Calculated properties

SrCaCuP₂O₈ in Cm, monoclinic by r2SCAN+U => density 3.59 g/cm³, energy above competing phases 11 meV/atom